Simulation summary

| Formula | Space group | System | Method | Remark | Result |
|---|---|---|---|---|---|
| trigonal Al$_3$Ni$_2$Ti | P$\bar{3}$m1 | V$_{Ni}^{×}$ defect, supercell of 24 atoms | RPBE | - | DOS within ~0.4 eV of E$_F$ 0.754 states/eV per atom |
| tetragonal Au$_4$KSn$_2$ | I4/mcm | - | PW91 | - | DOS within ~0.4 eV of E$_F$ 0.335 states/eV per atom |
| hexagonal MoS$_4$Ta | P$\bar{6}$m2 | Ta$_{Mo}^{×}$ defect, supercell of 24 atoms | optB88-vdW | doubtful | DOS within ~0.4 eV of E$_F$ 0.454 states/eV per atom |
| monoclinic ordered Hf$_{0.4}$Zr$_{0.6}$N | C2/m | - | GGA-PBEsol | - | DOS within ~0.4 eV of E$_F$ 0.322 states/eV per atom |
| rhombohedral Cu$_3$InO$_2$ | R$\bar{3}$m | Cd$_{In}$ defect, 1 in every 4 substituted | GGA-PBEsol | - | DOS within ~0.4 eV of E$_F$ 0.159 states/eV per atom |
| beta-brass (CuZn) | Pm$\bar{3}$m | Mg$_{Zn}$ defect, 1 in every 16 substituted | GGA-PBEsol | - | DOS within ~0.4 eV of E$_F$ 0.256 states/eV per atom |
| NbSSe | - | Bi$_{Nb}$ defect in a sheet, Bi doping level: 8.33% | GGA-PBE | - | DOS within ~0.4 eV of E$_F$ 0.564 states/eV per atom |
| tetragonal ordered In$_{0.5}$Ga$_{0.5}$Te | P4/mmm | - | GGA-PBEsol | - | DOS within ~0.4 eV of E$_F$ 0.398 states/eV per atom |
| AuCuSn2 | P3m1 | neutral Sn vacancy (site 2 of 6), 36-atom cell | PBE+D3(BJ) | - | DOS within ~0.4 eV of E$_F$ 0.364 states/eV per atom |
| tetragonal CGe$_2$Si$_3$ | I$\bar{4}$m2 | P$_{C}$ defect, 1 in every 5 substituted | PBE+D3(BJ) | - | DOS within ~0.4 eV of E$_F$ 0.141 states/eV per atom |
| trigonal ordered Sn$_{0.5}$Ge$_{0.25}$Si$_{0.25}$ | P3m1 | V$_{Sn}^{×}$ defect (next to 1 Ge and 3 Sn), supercell of 32 atoms | r²SCAN | - | DOS within ~0.4 eV of E$_F$ 0.249 states/eV per atom |
| monoclinic Hf$_4$IrSi$_8$TiZr$_2$ | Pm | - | AM05 | - | DOS within ~0.4 eV of E$_F$ 0.417 states/eV per atom |
| orthorhombic Be | Cmcm | - | GGA-PBE | - | DOS within ~0.4 eV of E$_F$ 0.066 states/eV per atom; direction-averaged Drude plasma frequency 5.634 eV; product of resistivity and electron mean free path, averaged over directions 19.57 10⁻¹⁶ Ω m² |
| trigonal MoNbSe$_4$ | P$\bar{3}$m1 | Ta$_{Nb}$ defect, Ta doping level: 25% | PBE+D3(BJ) | - | DOS within ~0.4 eV of E$_F$ 0.375 states/eV per atom |
| CrMo3C2N2 | P-6m2 | neutral N-on-C antisite, 32-atom cell | GGA-PBEsol | - | DOS within ~0.4 eV of E$_F$ 0.410 states/eV per atom |
| orthorhombic NbO$_4$V | F222 | - | vdW-DF-cx | - | DOS within ~0.4 eV of E$_F$ 0.530 states/eV per atom; spin polarization near the Fermi level 89.64 %; largest local magnetic moment (spin contribution) 1.673 Bohr magnetons |
| trigonal AsGa$_6$N$_3$P$_2$ | P3m1 | - | r²SCAN | - | DOS within ~0.4 eV of E$_F$ 0.056 states/eV per atom |
| cubic InPd | Pm$\bar{3}$m | Ag$_{In}$ defect, 1 in every 16 substituted | GGA-PBE | - | DOS within ~0.4 eV of E$_F$ 0.334 states/eV per atom |
| HfZrS2Te2 | P3m1 | neutral Hf vacancy, 24-atom cell | optB88-vdW | - | DOS within ~0.4 eV of E$_F$ 0.263 states/eV per atom |
| orthorhombic Ga | Cmce | - | GGA-PBEsol | - | DOS within ~0.4 eV of E$_F$ 0.220 states/eV per atom |
| monoclinic La$_7$PdRuTe$_2$ | Cm | - | GGA-PBE | - | DOS within ~0.4 eV of E$_F$ 0.995 states/eV per atom |
| orthorhombic NbPt$_2$Si$_3$ | Pmc2$_1$ | Ti$_{Nb}$ defect, 1 in every 4 substituted | GGA-PBEsol | - | DOS within ~0.4 eV of E$_F$ 0.348 states/eV per atom |
| tetragonal Cd$_3$S$_2$Se | I4/mmm | - | r2SCAN+rVV10 | doubtful: the average over energy may be far from the value at the Fermi level itself, and can even change the other way | DOS within ~0.4 eV of E$_F$ 0.041 states/eV per atom |
| PdPtTe2 | P-3m1 | - | GGA-PBEsol | - | DOS within ~0.4 eV of E$_F$ 0.501 states/eV per atom |